Simulation summary

Formula; Case; Theory; Remark; Result
Si₃N₄ in non-crystalline form; reaction Si-N + H2S → Si-SH + H-N of one molecule with one Si-N bond, at the bond with the lowest transition state found; r2SCAN+rVV10; "barely checked against measurements; a learned potential made the glass; probably about 0.2 eV too low, to judge by coupled cluster on molecules; the molecule may have easier ways to react; the molecule is no longer intact at the start"; activation barrier ΔE‡ referenced to the molecule's most stable precursor state at the bond 0.42 eV
Si(100)-(2×1):H with one H per dimer atom; "etch step (*O)(*Si)(*SiH)SiF + HF(g) + H2O(g) → (*O)(*SiH)SiF2 + *SiH + H2O(g) (HF breaking the Si-Si back bond, with H2O as the proton's relay; O inserted in one of its back bonds), 1.18 nm² cell"; r2SCAN+rVV10; "this method missed its lab check on barriers; a higher saddle may lie on the way; the saddle covers only a later part of the step"; "forward barrier from the adsorbed state 0.93 eV; transition-state energy relative to the separated reactants -0.01 eV"
silanol-terminated SiO₂(101) in the α-cristobalite structure, α_OH = 4.9 OH/nm² (single silanols only); "reaction O-MoOCl3* + H2O + H2O → O-MoOCl2(OH)* + HCl + H2O (co-reactant's ligand exchange; following O-H* + MoOCl4 → O-MoOCl3* + HCl; the grafted Mo is bonded to one O of the surface), 1.63 nm² cell"; rev-vdW-DF2//r2SCAN+rVV10; "r2SCAN+rVV10 missed its lab check on barriers; a lower path may exist; no saddle was found"; E_a (relative to the adsorbed state) 1.64 eV
amorphous TiO₂ with 4.1 OH/nm²; reaction O-H* + Ru(EtCp)2 → O-Ru(EtCp)* + EtCpH (Ru(EtCp)2 = bis(ethylcyclopentadienyl)ruthenium), 1.46 nm² cell; optB88-vdW//r2SCAN+rVV10; "r2SCAN+rVV10 missed its lab check on barriers; one patch of a glass that a learned potential made"; "activation energy E_a referenced to the adsorbed state 1.47 eV; transition-state energy relative to the separated reactants 0.03 eV"
Si(001) 2×1 surface without co-adsorbates; reaction CH3* + H* → CH4(g) (recombinative desorption) at the two atoms of one dimer (Ge-CH3 and Ge-H), 2.36 nm² cell; HSE06-D3(BJ)//r2SCAN+rVV10; "r2SCAN+rVV10 missed its lab check on barriers; a higher saddle may lie on the way; other bonds change too; the surface rearranged as it relaxed"; "E_act 2.26 eV; reverse barrier height with respect to the products in their adsorbed state 1.52 eV"
amorphous Al₂O₃ with 7.2 OH/nm²; "reaction C3H7Cl2Si* + H2 → C3H8Cl2Si + H* at a full inhibitor layer of trichloro(propyl)silane (bound by Si(nPr)Cl3 + H* → SiC3H7Cl2* + HCl; 2.7 per nm²), 1.11 nm² cell"; rev-vdW-DF2//r2SCAN+rVV10; "r2SCAN+rVV10 missed its lab check on layers' densities and losses; a higher saddle may lie on the way; one patch of a glass that a learned potential made; other bonds change too; the slab has a lower form"; "activation energy E_a referenced to the adsorbed state 2.10 eV; transition-state energy relative to the separated reactants 1.98 eV"
amorphous Zr2Al2O7; reaction Al-O + H2O → Al-OH + H-O of one molecule with one Al-O bond, at one 1.81 Å bond picked as typical, with the attacked Al bonded to 5 O, and the leaving O to 1 Al and 2 Zr at angles of 112° and 133° to the bond; PBE0-D3(BJ) on r2SCAN+rVV10 geometries; "barely checked against measurements; a learned potential made the glass; other bonds change too; probably about 0.2 eV too low, to judge by coupled cluster on molecules; the search is unsure in glasses with a metal; includes the molecule's move from another atom, where it may react more easily; the attacked bond doesn't fully break; a higher saddle may lie on the way"; activation barrier ΔE‡ referenced to the molecule's most stable precursor state at the bond 0.48 eV
pristine Ru(0001); "reaction Hf(NMe2)4 → C8H23HfN4* + H* (by C-H scission; Hf(NMe2)4 = tetrakis(dimethylamido)hafnium) at a full inhibitor layer of CF3COOH (bound by CF3COOH → C2O2F3* + ½ H2; 6.3 per nm²), 1.57 nm² cell"; r2SCAN+rVV10; "not checked against measurements; a higher saddle may lie on the way; other bonds change too; the adsorbed precursor is ionized, so this holds only at about one per cell; the inhibitors move aside, over an unknown barrier"; activation energy E_a referenced to the adsorbed state 2.83 eV
bare Cu(111); "reaction C2H5O* → C2H5* + O* at a full inhibitor layer of ethanol (bound by EtOH → C2H5O* + ½ H2; 4.7 per nm²), 1.48 nm² cell"; rev-vdW-DF2//r2SCAN+rVV10; r2SCAN+rVV10 missed its lab check on layers' densities and losses; ΔE‡ 1.71 eV
MgO(111) hydroxylated to 13.1 bridging OH per nm²; "reaction O-H* + O-Mg(C5H5)* → (O)2Mg* + CpH (later ligand exchange; following O-H* + MgCp2 → O-Mg(C5H5)* + CpH; the grafted Mg is bonded to one O and two OH of the surface), 0.91 nm² cell"; rev-vdW-DF2//r2SCAN+rVV10; "r2SCAN+rVV10 missed its lab check on barriers; no saddle was found"; E_act 2.37 eV
uncovered TiN(100) surface; reaction HfCp(NMe2)3 → Hf(C5H5)(NMe2)2* + NMe2* (dissociative adsorption), 1.16 nm² cell; rev-vdW-DF2//r2SCAN+rVV10; "r2SCAN+rVV10 missed its lab check on barriers; crowded by its periodic images; its electronic state is in doubt"; "E_a (relative to the adsorbed state) 0.82 eV; transition-state energy relative to the separated reactants -0.84 eV; reverse reaction barrier 1.42 eV; overall energy barrier (largest rise from any state to a later one) 0.82 eV"
OH/4H-SiC(0001) (one OH on every first-layer Si); reaction Mo(CO)6 → Mo(CO)5* + CO, 0.98 nm² cell; rev-vdW-DF2//r2SCAN+rVV10; "r2SCAN+rVV10 missed its lab check on barriers; on the hexagonally stacked one of this polytype's two terraces"; "activation energy E_a referenced to the adsorbed state 1.51 eV; transition-state energy relative to the separated reactants 1.20 eV"
amorphous InGaZnO₄ at zero adsorbate coverage; "etch step *In + *OH + HF(g) → *In-F + H2O(g) (HF turning OH into H2O, with its F going to In; once the site has reacted with 1 HF), 1.16 nm² cell"; ωB97M-V//r2SCAN+rVV10; "not checked against measurements; one patch of a glass that a learned potential made"; "activation energy E_a, referenced to the adsorbed state 0.32 eV; transition-state energy relative to the separated reactants -0.09 eV; energy barrier of the back reaction from the adsorbed products 0.17 eV; overall energy barrier, desorption included (largest energy rise from any state to any later state) 0.40 eV"
pristine Mo(110); "reaction C4H10O3P* → C4H10O2P* + O* at a full inhibitor layer of butylphosphonic acid (bound by BuPO3H2 → PC4H10O3* + ½ H2; 5.9 per nm²), 1.54 nm² cell"; optB88-vdW//r2SCAN+rVV10; "r2SCAN+rVV10 missed its lab check on layers' densities and losses; a structure isn't fully relaxed; other bonds change too"; ΔE‡ 1.45 eV
clean germanium (111) surface with a 2×2 array of adatoms; "reaction SiH4(g) → SiH3* + H* (dissociative adsorption; SiH3 goes to the Ge rest atom and H to the Ge adatom) at an adatom and the nearest rest atom (bare Ge and bare Ge), 1.66 nm² cell"; r2SCAN+rVV10; this method missed its lab check on barriers; "E_a (relative to the adsorbed state) 0.79 eV; transition-state energy relative to the separated reactants 0.54 eV; reverse reaction barrier 1.44 eV; overall energy barrier (largest rise from any state to a later one) 0.79 eV"
amorphous HfO₂ with 6.7 OH/nm²; "reaction C5H9O2* + H* → tBuCOOH at a full inhibitor layer of pivalic acid (bound by tBuCOOH + OH* → C5H9O2* + H2O; 3.3 per nm²), 1.19 nm² cell"; HSE06-D3(BJ)//r2SCAN+rVV10; "r2SCAN+rVV10 missed its lab check on layers' densities and losses; from a constrained structure, not a true saddle; one patch of a glass that a learned potential made"; ΔE‡ 0.79 eV